{"compound": "O interstitial in an Pt(111)/amorphous ZrO₂/Pt(111) stack", "system": "distance to the outermost electrode plane 0.9 Å, interface 2, sheet density 9.9×10¹³ cm⁻²", "method": "HSE", "remark": "one site in one model; run without spin", "number of Bader electrons that the electrode gains from the defect": -0.90, "Bader charge of the O atom [e]": -0.97}
{"compound": "substitutional Ti on the Hf site in the TiN(001)/m-HfO₂(010)/TiN(001) MIM stack, O-rich by 3.7 per nm²", "system": "N = 9.4×10¹³ cm⁻², m-HfO₂ site coordinated to 6 O, 3.2 Å from the electrode's outermost plane at interface 1", "method": "HSE", "remark": "one site in one model", "number of Bader electrons that the electrode gains from the defect": 0.04, "Bader charge of the Ti atom [e]": 2.40}
{"compound": "O site occupied by N in a stack of amorphous HfO₂ between two TaN(001) contacts", "system": "d = 2.1 Å from the electrode's outermost plane, interface 1, 3 Hf + 1 Ta coordination, 8.0×10¹³ cm^-2", "method": "GGA-PBEsol", "remark": "one site in one model", "number of Bader electrons that the electrode gains from the defect": -0.33, "Bader charge of the N atom [e]": -1.65}
{"compound": "interstitial B in a stack of monoclinic ZrO2(010) between TiN(001) electrodes with 5.5 more O per nm²", "system": "1.2 Å from the electrode's outer plane at interface 1, 9.2×10¹³ per cm²", "method": "LAK", "remark": "one site in one model", "number of Bader electrons that the electrode gains from the defect": 1.57, "Bader charge of the B atom [e]": 2.40}